DFT results

When BeCd2ZnSe4 [Pm, monoclinic] (-0.75% (100) biaxial strain) is calculated with PBE+D3, the calculated energy gap is 0.9 eV.